Relaxed structures from a DFT study of these cases:
- tris(acetylacetonato)ruthenium adsorbed on amorphous Al2O3 with 7.2 OH per nm²
- the reaction O-H* + Ru(acac)3 → O-Ru(acac)2* + Hacac (Ru(acac)3 = tris(acetylacetonato)ruthenium) on amorphous Al2O3 with 7.2 OH per nm²
- the reaction Ru(acac)3 → Ru(acac)2* + acac* (Ru(acac)3 = tris(acetylacetonato)ruthenium) on amorphous Al2O3 with 7.2 OH per nm²

They can include metastable forms and reference structures, such as a clean host or a free molecule. Learned potentials proposed many of the starting structures, and made any amorphous part.

A slab (Al72C15H49O128Ru, net moment 1 μB), relaxed in r2SCAN+rVV10 with the first 104 atoms held:
265
Lattice="14.9465 0 0 -0.4733 14.8365 0 0 0 35" pbc="T T F"
H 10.179 3.767 6
H 2.469 11.185 6
H 1.038 0.044 6.198
H 8.275 7.462 6.198
H 3.041 3.541 6.731
H 10.277 10.959 6.731
O 0.355 0.411 6.761
O 10.582 3.503 6.828
O 7.592 7.829 6.761
O 2.872 10.921 6.828
H 12.92 3.476 7.071
H 5.21 10.894 7.071
O 3.419 3.941 7.52
O 10.655 11.36 7.52
H 5.532 0.909 7.611
H 12.769 8.327 7.611
O 12.959 4.206 7.703
H 6.51 6.627 7.696
O 5.249 11.624 7.703
H 13.746 14.045 7.696
O 0.908 3.279 7.923
O 9.609 5.759 7.856
O 8.144 10.697 7.923
O 1.899 13.177 7.856
O 2.869 1.349 8.008
O 5.553 1.782 8.013
O 10.106 8.767 8.008
O 12.79 9.2 8.013
O 9.796 0.95 8.106
Al 0.861 1.464 8.097
Al 9.611 2.621 8.104
O 7.967 3.343 8.13
Al 11.228 4.802 8.081
O 2.086 8.368 8.106
Al 8.097 8.882 8.097
Al 1.901 10.039 8.104
O 0.257 10.761 8.13
Al 3.518 12.22 8.081
O 6.422 5.827 8.281
O 13.659 13.245 8.281
Al 8.092 5.105 8.485
Al 0.382 12.523 8.485
Al 4.02 2.601 8.626
O 11.853 6.381 8.639
Al 11.257 10.019 8.626
O 4.143 13.8 8.639
O 14.058 1.818 8.656
O 6.348 9.236 8.656
Al 2.06 4.405 8.78
Al 10.14 7.227 8.85
Al 9.296 11.824 8.78
Al 2.43 14.646 8.85
Al 14.329 3.702 8.858
Al 6.62 11.12 8.858
O 3.364 5.818 9.201
O 10.6 13.236 9.201
Al 6.812 2.434 9.336
O 10.482 3.667 9.326
Al 14.048 9.853 9.336
O 2.772 11.086 9.326
Al 10.332 0.011 9.432
O 1.192 0.202 9.424
Al 2.622 7.429 9.432
O 8.428 7.62 9.424
O 5.396 3.583 9.509
O 0.506 5.039 9.528
Al 5.085 5.312 9.5
O 12.633 11.001 9.509
O 7.743 12.458 9.528
Al 12.322 12.73 9.5
O 2.82 3.28 9.972
O 10.057 10.698 9.972
Al 12.64 7.015 10.114
Al 4.93 14.433 10.114
O 6.635 0.832 10.174
Al 13.199 1.684 10.16
O 8.344 5.219 10.245
O 13.872 8.251 10.174
Al 5.489 9.102 10.16
O 0.634 12.638 10.245
O 11.574 0.961 10.329
O 3.864 8.38 10.329
O 13.266 3.426 10.36
O 5.556 10.844 10.36
O 3.74 0.205 10.503
O 10.977 7.623 10.503
O 8.234 2.634 10.619
O 0.524 10.052 10.619
Al 7.493 6.852 10.739
O 1.411 7.275 10.674
Al -0.216 14.27 10.739
O 8.648 14.694 10.674
Al 9.451 3.925 10.782
Al 1.741 11.344 10.782
O 5.783 6.028 10.955
O 13.02 13.446 10.955
O 13.334 5.786 11.122
O 5.624 13.205 11.122
Al 0.322 5.853 11.183
Al 7.559 13.271 11.183
O 14.385 0.993 11.252
O 6.675 8.411 11.252
Al 7.978 1.094 11.604
Al 0.268 8.512 11.604
Al 2.654 3.536 11.646
Al 9.886 10.979 11.645
Al 12.511 4.332 11.697
Al 4.809 11.745 11.705
O 2.998 11.905 11.943
O 10.707 4.456 11.957
Al 2.928 0.393 12.084
Al 11.049 0.918 12.082
Al 10.181 7.836 12.09
Al 3.342 8.334 12.083
O 1.113 4.377 12.175
O 8.626 6.931 12.206
O 8.355 11.801 12.206
O 0.898 14.342 12.211
O 3.989 4.335 12.507
O 11.24 11.764 12.503
O 9.553 1.705 12.564
O 2.794 2.075 12.567
O 0.138 6.921 12.621
O 1.843 9.121 12.566
O 10.069 9.527 12.586
O 7.394 14.334 12.622
O 12.37 2.034 12.676
Al 5.18 5.748 12.683
O 4.659 9.433 12.661
Al 12.422 13.171 12.682
O 6.616 1.672 12.76
O 13.891 9.125 12.789
Al 13.967 1.24 12.899
Al 6.25 8.649 12.902
O 3.71 6.907 13.061
O 10.954 14.336 13.064
O 11.39 7.212 13.179
O 3.602 14.577 13.246
O 6.647 4.756 13.297
O 13.9 12.197 13.33
O 12.703 4.517 13.51
O 6.228 7.052 13.526
O 5.033 11.906 13.482
O 13.459 14.485 13.526
Al 7.816 6.271 13.694
Al 0.102 13.703 13.706
Al 5.403 0.767 13.808
Al 6.639 3.096 13.805
Al 0.668 3.872 13.849
Al 10.829 4.835 13.813
Al 12.661 8.225 13.788
Al 13.906 10.541 13.85
Al 3.25 12.345 13.811
Al 7.875 11.298 13.896
O 14.509 2.501 13.977
O 6.816 9.895 13.974
Al 10.896 10.846 14.036
Al 3.684 3.466 14.066
Al 9.474 2.042 14.308
O 9.107 5.151 14.342
Al 0.334 6.903 14.326
Al 1.793 9.509 14.303
Al 7.535 14.284 14.33
Al 4.857 10.255 14.42
O 1.465 12.657 14.389
O 5.061 2.465 14.483
Al 12.557 2.781 14.464
O 10.797 3.156 14.545
O 12.307 9.895 14.508
O 3.095 10.634 14.523
H 8.669 4.224 14.646
H 1.071 11.741 14.69
O 8.077 2.941 14.777
O 2.05 3.188 14.755
O 0.097 5.222 14.8
O 0.394 10.388 14.814
O 9.281 10.564 14.788
O 1.267 0.068 14.921
O 9.481 0.327 14.877
O 4.009 5.107 14.922
Al 3.502 6.999 14.927
O 13.617 7.229 14.928
O 8.551 7.447 14.904
O 1.781 7.777 14.879
O 11.186 12.511 14.921
O 7.362 12.634 14.898
Al 10.718 14.393 14.922
O 5.917 14.678 14.936
Al 13.16 5.442 15.081
O 12.309 1.083 15.184
O 4.583 8.525 15.151
O 11.386 5.74 15.328
O 3.729 13.161 15.402
Al 1.512 1.688 15.581
Al 8.751 9.055 15.591
Al 5.528 12.949 15.597
Al 2.241 14.064 15.713
Al 9.862 6.518 15.832
O 13.12 3.789 15.942
H 4.069 5.052 15.891
H 11.207 12.427 15.888
O 5.403 11.109 15.953
O 3.12 0.981 16.129
H 12.604 0.992 16.098
H 4.86 8.468 16.073
H 13.929 3.413 16.346
O 10.283 8.304 16.281
H 6.179 10.681 16.364
O 3.538 6.689 16.698
O 10.756 14.126 16.711
O 0.419 2.219 16.822
O 7.61 9.53 16.82
H 10.911 8.62 16.929
H 3.465 1.2 17.012
H 2.958 7.218 17.245
H 10.101 14.627 17.199
O 9.199 5.9 17.295
O 5.784 13.382 17.347
O 1.731 13.467 17.34
H 8.369 13.24 17.411
H 9.266 4.967 17.492
H 7.408 8.873 17.489
H 2.072 12.575 17.479
H 0.323 1.649 17.596
H 7.898 11.589 17.738
H 2.424 3.807 17.834
H 4.143 3.536 18.134
C 7.885 12.604 18.152
H 12.109 14.765 18.308
C 6.465 13.032 18.363
C 3.17 3.646 18.619
O 2.993 1.308 18.692
O 0.465 0.201 19.001
H 13.249 1.371 19.118
H 8.456 12.605 19.08
C 13.074 0.3 19.217
O 3.767 13.727 19.183
Ru 1.839 14.321 19.235
H 3.191 4.52 19.264
C 2.828 2.39 19.355
C 13.894 14.412 19.408
C 5.939 13.016 19.661
H 0.038 10.152 19.773
O 1.245 12.514 19.83
C 13.885 13.122 19.948
H 12.391 0.113 20.046
C 4.624 13.331 20.034
C 0.021 12.25 20.096
H 12.914 12.733 20.224
H 6.609 12.712 20.454
C -0.214 10.848 20.576
C 2.372 2.431 20.677
H 13.701 10.684 20.877
O 2.188 0.093 21.115
H 2.283 3.405 21.136
H 0.452 10.63 21.413
C 2.117 1.321 21.482
C 4.231 13.233 21.479
H 3.254 12.758 21.565
H 4.13 14.238 21.895
H 4.971 12.685 22.059
C 1.755 1.503 22.926
H 0.8 1.013 23.121
H 1.69 2.552 23.203
H 2.5 1.01 23.554

A slab (Al72C15H49O128Ru, net moment 1 μB), relaxed in r2SCAN+rVV10 with the first 104 atoms held:
265
Lattice="14.9465 0 0 -0.4733 14.8365 0 0 0 35" pbc="T T F"
H 10.179 3.767 6
H 2.469 11.185 6
H 1.038 0.044 6.198
H 8.275 7.462 6.198
H 3.041 3.541 6.731
H 10.277 10.959 6.731
O 0.355 0.411 6.761
O 10.582 3.503 6.828
O 7.592 7.829 6.761
O 2.872 10.921 6.828
H 12.92 3.476 7.071
H 5.21 10.894 7.071
O 3.419 3.941 7.52
O 10.655 11.36 7.52
H 5.532 0.909 7.611
H 12.769 8.327 7.611
O 12.959 4.206 7.703
H 6.51 6.627 7.696
O 5.249 11.624 7.703
H 13.746 14.045 7.696
O 0.908 3.279 7.923
O 9.609 5.759 7.856
O 8.144 10.697 7.923
O 1.899 13.177 7.856
O 2.869 1.349 8.008
O 5.553 1.782 8.013
O 10.106 8.767 8.008
O 12.79 9.2 8.013
O 9.796 0.95 8.106
Al 0.861 1.464 8.097
Al 9.611 2.621 8.104
O 7.967 3.343 8.13
Al 11.228 4.802 8.081
O 2.086 8.368 8.106
Al 8.097 8.882 8.097
Al 1.901 10.039 8.104
O 0.257 10.761 8.13
Al 3.518 12.22 8.081
O 6.422 5.827 8.281
O 13.659 13.245 8.281
Al 8.092 5.105 8.485
Al 0.382 12.523 8.485
Al 4.02 2.601 8.626
O 11.853 6.381 8.639
Al 11.257 10.019 8.626
O 4.143 13.8 8.639
O 14.058 1.818 8.656
O 6.348 9.236 8.656
Al 2.06 4.405 8.78
Al 10.14 7.227 8.85
Al 9.296 11.824 8.78
Al 2.43 14.646 8.85
Al 14.329 3.702 8.858
Al 6.62 11.12 8.858
O 3.364 5.818 9.201
O 10.6 13.236 9.201
Al 6.812 2.434 9.336
O 10.482 3.667 9.326
Al 14.048 9.853 9.336
O 2.772 11.086 9.326
Al 10.332 0.011 9.432
O 1.192 0.202 9.424
Al 2.622 7.429 9.432
O 8.428 7.62 9.424
O 5.396 3.583 9.509
O 0.506 5.039 9.528
Al 5.085 5.312 9.5
O 12.633 11.001 9.509
O 7.743 12.458 9.528
Al 12.322 12.73 9.5
O 2.82 3.28 9.972
O 10.057 10.698 9.972
Al 12.64 7.015 10.114
Al 4.93 14.433 10.114
O 6.635 0.832 10.174
Al 13.199 1.684 10.16
O 8.344 5.219 10.245
O 13.872 8.251 10.174
Al 5.489 9.102 10.16
O 0.634 12.638 10.245
O 11.574 0.961 10.329
O 3.864 8.38 10.329
O 13.266 3.426 10.36
O 5.556 10.844 10.36
O 3.74 0.205 10.503
O 10.977 7.623 10.503
O 8.234 2.634 10.619
O 0.524 10.052 10.619
Al 7.493 6.852 10.739
O 1.411 7.275 10.674
Al -0.216 14.27 10.739
O 8.648 14.694 10.674
Al 9.451 3.925 10.782
Al 1.741 11.344 10.782
O 5.783 6.028 10.955
O 13.02 13.446 10.955
O 13.334 5.786 11.122
O 5.624 13.205 11.122
Al 0.322 5.853 11.183
Al 7.559 13.271 11.183
O 14.385 0.993 11.252
O 6.675 8.411 11.252
Al 7.978 1.094 11.604
Al 0.268 8.512 11.604
Al 2.655 3.55 11.642
Al 9.899 10.974 11.645
Al 12.512 4.33 11.7
Al 4.805 11.746 11.708
O 10.708 4.462 11.951
O 2.999 11.887 11.951
Al 2.932 0.408 12.084
Al 11.052 0.916 12.084
Al 10.177 7.831 12.088
Al 3.341 8.346 12.081
O 1.12 4.376 12.192
O 8.621 6.934 12.206
O 8.362 11.794 12.198
O 0.902 14.353 12.221
O 3.995 4.342 12.496
O 11.238 11.757 12.514
O 9.554 1.7 12.566
O 2.811 2.095 12.574
O 0.143 6.921 12.621
O 1.838 9.118 12.568
O 10.059 9.52 12.582
O 7.39 14.336 12.62
O 6.628 1.686 12.749
O 12.363 2.039 12.67
Al 5.18 5.752 12.686
O 4.658 9.47 12.657
Al 12.426 13.169 12.691
O 13.87 9.117 12.769
Al 13.962 1.242 12.898
Al 6.244 8.654 12.897
O 3.725 6.93 13.062
O 10.962 14.337 13.07
O 11.381 7.189 13.176
O 3.653 14.597 13.179
O 6.648 4.766 13.3
O 13.875 12.19 13.342
O 12.7 4.536 13.513
O 6.232 7.062 13.528
O 5.002 11.96 13.519
O 13.47 14.491 13.54
Al 7.818 6.279 13.697
Al 0.113 13.715 13.732
Al 5.415 0.777 13.766
Al 6.649 3.106 13.797
Al 10.839 4.874 13.807
Al 12.66 8.206 13.779
Al 13.883 10.528 13.842
Al 3.139 12.309 13.811
Al 0.681 3.845 13.874
Al 7.914 11.265 13.881
O 14.483 2.515 13.963
Al 3.676 3.443 14.046
O 6.793 9.914 13.963
Al 10.896 10.838 14.052
Al 9.488 2.057 14.307
O 9.109 5.156 14.323
Al 0.34 6.882 14.324
Al 1.773 9.48 14.311
O 1.404 12.588 14.348
Al 7.569 14.294 14.325
O 5.066 2.455 14.472
Al 12.556 2.791 14.46
O 10.798 3.183 14.538
O 12.293 9.867 14.506
Al 4.851 10.221 14.452
O 3.09 10.6 14.516
H 8.689 4.249 14.638
H 0.995 11.689 14.672
O 8.073 2.925 14.775
O 2.061 3.137 14.785
O 0.109 5.207 14.81
O 0.364 10.336 14.805
O 9.28 10.526 14.801
O 7.357 12.624 14.829
O 9.488 0.337 14.883
O 3.997 5.092 14.896
Al 3.513 6.996 14.933
O 13.625 7.219 14.918
O 8.56 7.444 14.913
O 1.792 7.752 14.882
O 11.165 12.5 14.929
Al 10.73 14.4 14.937
O 5.911 14.638 14.897
O 1.328 0.043 14.968
Al 13.16 5.442 15.093
O 12.294 1.098 15.186
O 4.617 8.515 15.17
Al 5.458 12.864 15.151
O 11.383 5.766 15.343
O 3.683 13.178 15.35
Al 8.696 9.04 15.64
Al 1.57 1.651 15.67
O 13.113 3.795 15.945
H 4.045 5.065 15.87
Al 9.85 6.515 15.871
O 5.398 11.2 15.926
H 11.204 12.451 15.9
Al 2.192 13.974 15.899
H 5.018 8.414 16.045
H 12.479 1.028 16.132
O 3.104 0.93 16.329
H 13.926 3.419 16.341
O 10.188 8.301 16.412
H 6.178 10.802 16.369
H 5.991 2.113 16.555
O 3.581 6.686 16.702
O 7.403 9.505 16.702
O 10.8 14.146 16.717
O 0.399 2.223 16.821
H 2.85 10.557 16.9
H 7.506 1.367 17.051
H 10.806 8.618 17.069
H 3.575 1.125 17.153
H 2.786 6.832 17.212
H 9.042 11.589 17.193
H 10.068 14.47 17.244
O 9.173 5.79 17.272
C 6.573 1.787 17.419
O 1.563 13.333 17.364
H 0.125 1.619 17.513
H 9.383 4.879 17.473
H 3.191 8.972 17.655
H 7.459 9.44 17.656
C 2.919 10.012 17.839
H 2.181 12.804 17.877
H 6.774 2.668 18.03
O 5.722 14.379 18.061
C 5.818 0.764 18.205
H 1.938 10.025 18.323
C 9.277 11.639 18.258
H 10.268 12.065 18.392
O 4.14 11.903 18.5
H 9.265 10.618 18.652
C 3.92 10.675 18.734
O 7.018 12.07 18.753
C 4.738 1.172 18.991
H 4.481 2.224 18.962
C 8.224 12.45 18.959
Ru 5.438 13.045 19.529
C 3.957 0.346 19.83
H 1.856 0.365 19.757
H 4.257 8.892 19.844
C 4.484 9.948 19.8
C 8.631 13.514 19.773
H 9.697 13.688 19.83
H 2.546 1.927 20.243
O 3.783 13.999 20.166
C 2.643 0.848 20.345
O 6.548 14.278 20.642
C 7.82 14.336 20.565
C 5.147 10.505 20.888
O 5.433 11.749 21.037
H 8.535 1.535 21.14
H 2.507 0.552 21.385
C 8.92 0.555 21.428
H 10.005 0.558 21.355
H 5.267 8.603 21.905
C 5.55 9.643 22.047
H 6.632 9.709 22.181
H 8.627 0.391 22.467
H 5.093 10.026 22.961

A slab (Al72C15H49O128Ru, net moment 1 μB), relaxed in r2SCAN+rVV10 with the first 104 atoms held:
265
Lattice="14.9465 0 0 -0.4733 14.8365 0 0 0 35" pbc="T T F"
H 10.179 3.767 6
H 2.469 11.185 6
H 1.038 0.044 6.198
H 8.275 7.462 6.198
H 3.041 3.541 6.731
H 10.277 10.959 6.731
O 0.355 0.411 6.761
O 10.582 3.503 6.828
O 7.592 7.829 6.761
O 2.872 10.921 6.828
H 12.92 3.476 7.071
H 5.21 10.894 7.071
O 3.419 3.941 7.52
O 10.655 11.36 7.52
H 5.532 0.909 7.611
H 12.769 8.327 7.611
O 12.959 4.206 7.703
H 6.51 6.627 7.696
O 5.249 11.624 7.703
H 13.746 14.045 7.696
O 0.908 3.279 7.923
O 9.609 5.759 7.856
O 8.144 10.697 7.923
O 1.899 13.177 7.856
O 2.869 1.349 8.008
O 5.553 1.782 8.013
O 10.106 8.767 8.008
O 12.79 9.2 8.013
O 9.796 0.95 8.106
Al 0.861 1.464 8.097
Al 9.611 2.621 8.104
O 7.967 3.343 8.13
Al 11.228 4.802 8.081
O 2.086 8.368 8.106
Al 8.097 8.882 8.097
Al 1.901 10.039 8.104
O 0.257 10.761 8.13
Al 3.518 12.22 8.081
O 6.422 5.827 8.281
O 13.659 13.245 8.281
Al 8.092 5.105 8.485
Al 0.382 12.523 8.485
Al 4.02 2.601 8.626
O 11.853 6.381 8.639
Al 11.257 10.019 8.626
O 4.143 13.8 8.639
O 14.058 1.818 8.656
O 6.348 9.236 8.656
Al 2.06 4.405 8.78
Al 10.14 7.227 8.85
Al 9.296 11.824 8.78
Al 2.43 14.646 8.85
Al 14.329 3.702 8.858
Al 6.62 11.12 8.858
O 3.364 5.818 9.201
O 10.6 13.236 9.201
Al 6.812 2.434 9.336
O 10.482 3.667 9.326
Al 14.048 9.853 9.336
O 2.772 11.086 9.326
Al 10.332 0.011 9.432
O 1.192 0.202 9.424
Al 2.622 7.429 9.432
O 8.428 7.62 9.424
O 5.396 3.583 9.509
O 0.506 5.039 9.528
Al 5.085 5.312 9.5
O 12.633 11.001 9.509
O 7.743 12.458 9.528
Al 12.322 12.73 9.5
O 2.82 3.28 9.972
O 10.057 10.698 9.972
Al 12.64 7.015 10.114
Al 4.93 14.433 10.114
O 6.635 0.832 10.174
Al 13.199 1.684 10.16
O 8.344 5.219 10.245
O 13.872 8.251 10.174
Al 5.489 9.102 10.16
O 0.634 12.638 10.245
O 11.574 0.961 10.329
O 3.864 8.38 10.329
O 13.266 3.426 10.36
O 5.556 10.844 10.36
O 3.74 0.205 10.503
O 10.977 7.623 10.503
O 8.234 2.634 10.619
O 0.524 10.052 10.619
Al 7.493 6.852 10.739
O 1.411 7.275 10.674
Al -0.216 14.27 10.739
O 8.648 14.694 10.674
Al 9.451 3.925 10.782
Al 1.741 11.344 10.782
O 5.783 6.028 10.955
O 13.02 13.446 10.955
O 13.334 5.786 11.122
O 5.624 13.205 11.122
Al 0.322 5.853 11.183
Al 7.559 13.271 11.183
O 14.385 0.993 11.252
O 6.675 8.411 11.252
Al 7.978 1.094 11.604
Al 0.268 8.512 11.604
Al 2.661 3.551 11.641
Al 9.897 10.971 11.642
Al 12.513 4.327 11.698
Al 4.798 11.748 11.701
O 2.998 11.886 11.95
O 10.708 4.464 11.951
Al 2.937 0.411 12.085
Al 11.055 0.918 12.085
Al 10.175 7.828 12.086
Al 3.338 8.337 12.088
O 1.121 4.372 12.181
O 8.615 6.938 12.22
O 8.361 11.793 12.194
O 0.905 14.357 12.215
O 3.998 4.34 12.501
O 11.236 11.757 12.503
O 9.555 1.701 12.566
O 2.821 2.097 12.57
O 0.138 6.925 12.612
O 1.84 9.118 12.576
O 10.056 9.515 12.576
O 7.385 14.34 12.62
O 12.367 2.045 12.667
Al 5.177 5.754 12.697
O 4.65 9.465 12.669
Al 12.426 13.164 12.693
O 6.644 1.701 12.757
O 13.864 9.114 12.765
Al 13.957 1.237 12.899
Al 6.245 8.664 12.897
O 3.723 6.923 13.073
O 10.966 14.34 13.072
O 11.37 7.183 13.184
O 3.674 14.606 13.167
O 6.649 4.776 13.324
O 13.872 12.183 13.336
O 12.704 4.53 13.507
O 6.225 7.076 13.537
O 4.986 11.961 13.515
O 13.472 14.486 13.539
Al 7.81 6.294 13.718
Al 0.117 13.718 13.725
Al 5.431 0.785 13.757
Al 6.652 3.115 13.818
Al 10.847 4.871 13.802
Al 12.658 8.201 13.777
Al 13.886 10.523 13.839
Al 3.121 12.309 13.813
Al 0.69 3.833 13.859
Al 7.92 11.259 13.875
O 14.498 2.496 13.974
Al 3.677 3.43 14.047
O 6.774 9.932 13.963
Al 10.908 10.848 14.046
Al 9.489 2.059 14.305
O 9.119 5.175 14.335
Al 0.342 6.883 14.312
Al 1.782 9.472 14.324
O 1.393 12.578 14.309
Al 7.588 14.293 14.323
O 5.071 2.449 14.482
Al 12.56 2.793 14.467
O 10.801 3.179 14.534
O 12.293 9.862 14.505
Al 4.838 10.22 14.46
O 3.083 10.616 14.539
H 0.987 11.686 14.643
H 8.704 4.269 14.657
O 8.082 2.934 14.79
O 2.064 3.134 14.772
O 0.109 5.202 14.769
O 0.362 10.322 14.809
O 9.291 10.533 14.788
O 7.348 12.622 14.808
O 1.339 0.057 14.944
O 9.504 0.34 14.882
O 4.018 5.087 14.901
O 13.626 7.214 14.913
O 1.791 7.737 14.877
O 11.193 12.495 14.912
Al 10.749 14.4 14.946
O 5.923 14.639 14.899
Al 3.52 6.987 14.957
O 8.533 7.446 14.971
Al 13.171 5.433 15.085
Al 5.452 12.864 15.09
O 12.32 1.102 15.19
O 4.58 8.538 15.191
O 11.397 5.749 15.345
O 3.678 13.212 15.345
Al 1.497 1.672 15.671
Al 8.765 9.058 15.663
H 4.276 5.017 15.834
O 13.125 3.797 15.939
Al 9.869 6.508 15.852
O 5.398 11.223 15.943
H 11.242 12.436 15.883
Al 2.192 14.021 15.92
H 12.752 0.963 16.043
H 4.685 8.507 16.153
H 13.928 3.384 16.34
O 10.277 8.288 16.348
H 6.206 10.841 16.345
O 2.97 0.943 16.454
H 5.663 1.237 16.723
O 3.678 6.828 16.723
O 10.821 14.065 16.695
O 0.279 2.237 16.781
O 7.6 9.634 16.812
H 7.169 2.157 16.893
H 0.174 5.695 16.922
H 10.957 8.621 16.932
H 3.495 1.416 17.13
O 9.205 5.766 17.266
H 3.119 6.257 17.26
O 1.513 13.219 17.282
H 10.374 14.642 17.313
C 6.246 1.865 17.39
H 1.706 12.291 17.411
H 7.336 9.057 17.531
H 9.653 4.986 17.594
H 0.75 7.197 17.624
H 0.587 2.338 17.694
H 7.123 4.353 17.79
C 0.203 6.274 17.845
C 5.464 3.043 17.863
O 4.187 2.833 18.017
C 6.105 4.238 18.141
H 14.147 6.53 18.181
H 5.715 7.297 18.226
H 6.496 1.269 18.276
O 2.02 4.918 18.414
H 7.307 6.529 18.501
H 0.549 14.413 18.822
C 5.566 5.322 18.871
C 0.959 5.474 18.857
C 6.29 6.632 18.88
O 1.806 2.293 19.363
H 14.807 0.753 19.474
Ru 3.206 3.725 19.535
O 4.49 5.279 19.54
C 0.776 0.203 19.689
C 1.904 1.151 19.941
H 6.281 7.058 19.883
C 0.501 5.431 20.18
H 14.515 5.937 20.387
H 0.146 14.377 20.54
C 2.983 0.742 20.736
O 4.417 2.657 20.701
C 4.132 1.464 21.069
H 2.44 14.578 21.141
O 2.331 4.325 21.213
C 1.195 4.91 21.27
H 6.146 0.902 21.474
C 5.169 0.836 21.955
H 4.471 14.633 22.181
C 0.644 5.054 22.656
H 14.612 5.528 22.662
H 5.234 1.402 22.886
H 0.577 4.069 23.12
H 1.336 5.645 23.259
